With r²SCAN+rVV10 with HSE06 band edges, we obtain for Pnnm RuP2(010) on top of Pm-3m LaAlO3(110) a ΔEv (RuP2 relative to LaAlO3) of 1.72 eV and a ΔEc (RuP2 relative to LaAlO3) of -2.10 eV.

Calculations on a P63/mmc C(0001)/Fm-3m CeO2(111) stack with r²SCAN+rVV10 (remark: this method failed a lab check: work of separation) yield an ideal work of separation of 0.366 J m-2.

With r²SCAN+rVV10, we obtain for I4/mmm Ca4As2O(101) on P-3m1 Mg3Sb2(01-11), fit 2 an ideal work of separation of 1.05 J m-2, a shortest distance across the interface of 1.94 angstrom and an interface dipole (ID) of -1.75 eV.

With r²SCAN+rVV10, we obtain for a P63/mmc Zr(0001)/P21/c As2S3(010) stack a shortest distance across the interface of 2.46 angstrom and an interface dipole (ID) of -0.593 eV.